{"compound": "Ru(0001)-(1×1)-H with H in fcc sites", "system": "reaction HfCp(NMe2)3 → Hf(NMe2)3* + C5H5* (HfCp(NMe2)3 = (cyclopentadienyl)tris(dimethylamido)hafnium), supercell area of 1.01 nm²", "method": "r²SCAN+rVV10", "remark": "this method missed its lab check on barriers; a lower, reacted state exists; crowded by its periodic images", "activation barrier (from the adsorbed state) [eV]": 1.89}
{"compound": "amorphous Ta2O5 with 4.7 OH/nm²", "system": "reaction C3H9Si* + H2O → C3H10OSi + H* at a full inhibitor layer of (dimethylamino)trimethylsilane (bound by SiMe3(NMe2) + H* → SiC3H9* + C2H7N; 3.9 per nm²), supercell area of 1.27 nm²", "method": "r²SCAN+rVV10", "remark": "this method missed its lab check on layers' densities and losses; a higher saddle may lie on the way; one patch of a glass that a learned potential made; the slab has a lower form", "activation barrier (from the adsorbed state) [eV]": 1.82, "transition-state energy (relative to the separated reactants) [eV]": 1.03}
{"compound": "hydroxylated monoclinic HfO2(-111) surface with terminal and bridging OH densities of 2.3 and 2.3 nm⁻², respectively", "system": "reaction O-H* + SiMe3(NMe2) → O-SiMe3* + HNMe2 (first ligand exchange), surface supercell of 1.31 nm²", "method": "ωB97M-V//r²SCAN+rVV10", "remark": "r2SCAN+rVV10 missed its lab check on barriers; other bonds change too; the barrier may be largely the molecule's release from another site", "activation barrier (from the adsorbed state) [eV]": 0.77, "transition-state energy (relative to the separated reactants) [eV]": -0.56, "reverse barrier (from the adsorbed products) [eV]": 1.04, "overall barrier (largest rise from any state to a later one, desorption included) [eV]": 0.77}
{"compound": "adsorbate-free Si0.75Ge0.25(001)-(2×1)", "system": "reaction AsH3(g) → AsH2* + H* (dissociative adsorption) at the two atoms of one dimer (bare Si and bare Si), surface supercell of 2.41 nm²", "method": "RPBE//r²SCAN+rVV10", "remark": "r2SCAN+rVV10 missed its lab check on barriers; one random arrangement of the alloy", "activation barrier (from the adsorbed state) [eV]": 0.57, "transition-state energy (relative to the separated reactants) [eV]": 0.15, "reverse barrier [eV]": 1.98}
{"compound": "Si(100)-(2×1) surface with one NH2 and one H per dimer (all NH2 on the same side of the dimer row)", "system": "etch step (*Si)2(*SiH)Si(NH2) + H2O(g) + H2O(g) → (*Si)2(*SiH)Si(OH) + H2O(g) + NH3(g) (H2O replacing NH2, with a second H2O as the proton's relay), in-plane cell area of 1.18 nm²", "method": "rev-vdW-DF2//r²SCAN+rVV10", "remark": "r2SCAN+rVV10 missed its lab check on barriers", "activation barrier (from the adsorbed state) [eV]": 0.83, "transition-state energy (relative to the separated reactants) [eV]": -0.27, "reverse barrier (from the adsorbed products) [eV]": 0.75}
{"compound": "hydroxylated α-cristobalite SiO2(101) with 4.9 single silanols per nm²", "system": "reaction O-Hf(C5H5)2Cl* + H2O → O-Hf(C5H5)2(OH)* + HCl (co-reactant's ligand exchange; following O-H* + HfCp2Cl2 → O-Hf(C5H5)2Cl* + HCl; the grafted Hf is bonded to one O of the surface), surface supercell of 1.63 nm²", "method": "RPBE//r²SCAN+rVV10", "remark": "r2SCAN+rVV10 missed its lab check on barriers; a higher saddle may lie on the way", "activation barrier (from the adsorbed state) [eV]": 1.16, "transition-state energy (relative to the separated reactants) [eV]": 0.85, "reverse barrier (from an intermediate) [eV]": 0.57, "overall barrier (largest rise from any state to a later one, desorption included) [eV]": 1.26}
{"compound": "amorphous Si3N4 with 4.3 NH2 and 4.3 NH per nm²", "system": "reaction N-H* + APTES → N-Si(OEt)2(C3H8N)* + EtOH (APTES = (3-aminopropyl)triethoxysilane), 1.16 nm² cell", "method": "HSE06-D3(BJ)//r²SCAN+rVV10", "remark": "r2SCAN+rVV10 missed its lab check on barriers; a higher saddle may lie on the way; crowded by its periodic images; its edge-sharing tetrahedra may be unusually reactive; one patch of a glass that a learned potential made; the slab has a lower form", "activation barrier (from the adsorbed state) [eV]": 1.50}
{"compound": "4H-SiC(0001), with one OH on each top Si atom", "system": "reaction O-H* + MoOCl4 → O-MoOCl3* + HCl, 0.98 nm² cell", "method": "r²SCAN+rVV10", "remark": "this method missed its lab check on barriers; a higher saddle may lie on the way; an electron probably moves on adsorption; on the hexagonally stacked one of this polytype's two terraces", "activation barrier (from the adsorbed state) [eV]": 1.16}
{"compound": "H-terminated GaN(0001) apart from the reaction site", "system": "reaction In(CH3)3(g) + NH2* → NH(In(CH3)2)* + CH4(g) (exchange with a surface group; the two bonds swap partners) at a surface Ga atom, 75% H coverage of the top-layer atoms, H bonded to a neighbouring Ga, lateral cell area 1.05 nm²", "method": "RPBE//r²SCAN+rVV10", "remark": "not checked against measurements; a higher saddle may lie on the way; the saddle covers only a later part of the step; the surface rearranged as it relaxed", "activation barrier (from an intermediate) [eV]": 1.78, "transition-state energy (relative to the separated reactants) [eV]": 0.66, "reverse barrier (from an intermediate) [eV]": 0.34, "overall barrier (largest rise from any state to a later one, desorption included) [eV]": 1.78}
{"compound": "Mo(110) surface, no adsorbates or surface termination groups", "system": "reaction Ru(dmbd)(CO)3 → Ru(dmbd)(CO)2* + CO* (dissociative adsorption; dmbd = 2,3-dimethylbutadiene), surface supercell of 1.12 nm²", "method": "rev-vdW-DF2//r²SCAN+rVV10", "remark": "r2SCAN+rVV10 missed its lab check on barriers", "activation barrier (from the adsorbed state) [eV]": 0.44, "transition-state energy (relative to the separated reactants) [eV]": -4.63, "reverse barrier [eV]": 0.34}
{"compound": "disordered RuO2 layer on Ru(0001), with 3.8 OH per nm² (a model of ruthenium's native oxide)", "system": "reaction O-H* + RuO4 → O* and (RuO4·H)*, supercell area of 1.57 nm²", "method": "RPBE//r²SCAN+rVV10", "remark": "r2SCAN+rVV10 missed its lab check on barriers; a structure isn't fully relaxed; includes a rearrangement of the surface; its electronic state is in doubt; one patch of a glass that a learned potential made; other bonds change too", "activation barrier (from the adsorbed state) [eV]": 1.31}
{"compound": "hydroxylated monoclinic ZrO2(-111), with 4.5 bridging OH per nm²", "system": "reaction O-Zr(NMe2)3* → O-Zr(NMe2)(NMeCH2)* + HNMe2 (hydrogen transfer between ligands; following O-H* + Zr(NMe2)4 → O-Zr(NMe2)3* + HNMe2; the grafted Zr is bonded to two O of the surface), 1.33 nm² cell", "method": "HSE06-D3(BJ)//r²SCAN+rVV10", "remark": "not checked against measurements", "activation barrier [eV]": 1.59, "reverse barrier (from the adsorbed products) [eV]": 0.65, "overall barrier (largest rise from any state to a later one, desorption included) [eV]": 2.15}
{"compound": "Si0.5Ge0.5(100)-(2×1) surface, each dimer atom capped by one H", "system": "etch step (*Ge)2(*SiH)GeH + H2O(g) + H2O(g) → (*Ge)2(*SiH)Ge(OH) + H2(g) + H2O(g) (H2O replacing H, with a second H2O as the proton's relay), cell area 1.22 nm²", "method": "RPBE//r²SCAN+rVV10", "remark": "r2SCAN+rVV10 missed its lab check on barriers; one random arrangement of the alloy", "activation barrier (from the adsorbed state) [eV]": 1.55, "transition-state energy (relative to the separated reactants) [eV]": 1.68, "reverse barrier (from the adsorbed products) [eV]": 1.60, "overall barrier (largest rise from any state to a later one, desorption included) [eV]": 1.68}
{"compound": "bare Cu(111)", "system": "reaction C4H10O3P* + H2O → BuPO3H2 + OH* at a full inhibitor layer of butylphosphonic acid (bound by BuPO3H2 → PC4H10O3* + ½ H2; 5.4 per nm²), 1.48 nm² cell", "method": "rev-vdW-DF2//r²SCAN+rVV10", "remark": "r2SCAN+rVV10 missed its lab check on layers' densities and losses; includes a rearrangement of the surface; other bonds change too", "activation barrier (from the adsorbed state) [eV]": 0.67}
{"compound": "amorphous-phase Al2O3", "system": "reaction Al-O + HF → Al-F + H-O of one molecule with one Al-O bond, attack on the Al of an AlO5 unit at one 1.88 Å bond chosen for a low saddle point, leaving O shared by 3 Al at 94° and 131° to that bond", "method": "PBE0-D3(BJ) on r²SCAN+rVV10 geometries", "remark": "barely checked against measurements; a learned potential made the glass; other bonds change too; probably about 0.2 eV too low, to judge by coupled cluster on molecules; the search is unsure in glasses with a metal; includes the molecule's move from another atom, where it may react more easily; next to no barrier is left with zero-point energy", "activation barrier (from the molecule's lowest state beside the bond) [eV]": 0.04}
{"compound": "ZnF2(110) surface", "system": "ligand transfer F* + SiCl4 → Cl* + SiFCl3, which hands Cl to a top Zn atom (originally bonded to 5 F), cell area 1.65 nm²", "method": "RPBE//r²SCAN+rVV10", "remark": "r2SCAN+rVV10 missed its lab check on barriers", "activation barrier (from the adsorbed state) [eV]": 0.67, "transition-state energy (relative to the separated reactants) [eV]": 1.04, "reverse barrier (from the adsorbed products) [eV]": 0.69, "overall barrier (largest rise from any state to a later one, desorption included) [eV]": 1.04}